* α-quartz SiO2(0001) with 9.7 geminal silanols per nm², ordered monolayer of the aminosilane C15H35NSi (O-H* + R-SiMe2(NMe2) → O-SiMe2R* + HNMe2, R = undecyl), 1.95 molecules per nm², 2 per cell: rev-vdW-DF2 (remark: this kind of calculation missed its lab check; such changes were mostly too negative) vacuum level shift ΔE_vac on coating, excluding band bending -0.89 eV